{"compound": "tetragonal BaAlSiF(101) slab", "space_group": "#129", "system": "11.5-Å-thick slab", "method": "r2SCAN meta-GGA", "EA [eV]": 3.75}
{"compound": "pyrite-type GeN₂(001) slab", "system": "7.0-Å-thick slab", "method": "HSE06 hybrid DFT", "EA [eV]": 3.29}
{"compound": "MgAl₂Se₄ (magnesium aluminum selenide)", "system": "two-dimensional structure", "method": "DFT-LDA", "EA [eV]": 4.02}
{"compound": "trigonal RbMgIrCl₆ (rubidium magnesium iridium chloride)", "space_group": "#149", "system": "(112̄0) surface plane, 6.3-Å-thick slab", "method": "TASK", "EA [eV]": 5.04}
{"compound": "MgCuAs", "space_group": "P63mc", "system": "(11-20) surface, 8.2 Å film", "method": "r2SCAN meta-GGA", "EA [eV]": 3.85}
{"compound": "MoO2Cl2", "space_group": "Pmc21", "system": "sheet, 1 layer", "method": "LAK", "EA [eV]": 5.92}
{"compound": "Li2H6PtO6", "space_group": "P-3", "system": "sheet, 1 layer", "method": "r2SCAN meta-GGA", "EA [eV]": 1.35}
{"compound": "hexagonal SnSSe", "space_group": "#186", "system": "two-dimensional structure, 2L", "method": "r2SCAN+D3(BJ)", "remark": "doubtful", "EA [eV]": 5.62}
{"compound": "CsPdBr3", "space_group": "C2/c", "system": "(110) surface, 6.3 Å film", "method": "DFT-LDA", "EA [eV]": 4.15}
{"compound": "monoclinic WMo₂Se₆ (tungsten molybdenum selenide)", "space_group": "#8", "system": "two-dimensional structure, 1 ML", "method": "rev-vdW-DF2", "EA [eV]": 3.95}
{"compound": "SnPtS3Se", "space_group": "Cm", "system": "sheet, 3 layers", "method": "rVV10", "remark": "doubtful", "EA [eV]": 5.37}
{"compound": "orthorhombic ordered In₀.₅Al₀.₅N(010) slab", "space_group": "#33", "system": "10.0-Å-thick slab", "method": "r2SCAN meta-GGA", "EA [eV]": 4.04}
{"compound": "orthorhombic Pb₄SnSe₂Te₃(010) slab", "space_group": "#44", "system": "12.6-Å-thick slab", "method": "r2SCAN+rVV10", "remark": "doubtful: the k-points may have missed a band edge, or a crossing of bands", "EA [eV]": 3.35}
{"compound": "monoclinic Ga₂Ti₂O₇ (gallium titanium oxide)", "space_group": "#14", "system": "(010) surface plane, 4.9-Å-thick slab", "method": "r2SCAN+D3(BJ)-ATM", "EA [eV]": 4.08}
{"compound": "CaOBr", "system": "Cl substitutional on Br (Cl_Br) in a sheet, site fraction 1/8", "method": "HSE06 hybrid DFT", "remark": "doubtful", "EA [eV]": 3.32}
{"compound": "rutile SnO₂(101) slab", "space_group": "#136", "system": "10.7-Å-thick slab", "method": "DFT (PBEsol)", "EA [eV]": 6.53, "expt.": "SnO2 (rutile, P42/mnm): electron affinity = 4.5 eV (approximate, from conduction band minimum versus vacuum)"}